First-principles data

Q: What does HSE06 give for Ca<sub>2</sub>MoO<sub>5</sub> (C2, no. 5) (under an applied pressure of 3 GPa)?
A: The calculated energy gap is 4.54 eV.